Computed values

crystal; space group; system; functional; Al-N bond length (most elongated bond of this type) under a tensile strain of 0% [Å]; Al-N bond length (most elongated bond of this type) under a tensile strain of 1% [Å]; Al-N bond length (most elongated bond of this type) under a tensile strain of 2.5% [Å]; Al-N bond length (most elongated bond of this type) under a tensile strain of 5% [Å]; Al-N bond length (most elongated bond of this type) under a tensile strain of 7.5% [Å]; Al-N bond length (most elongated bond of this type) under a tensile strain of 10% [Å]
Al1 N1; #216; tensile axis ∥ [111], all other σij = 0; r2SCAN; 1.891; 1.903; 1.922; 1.958; 2.002; 2.056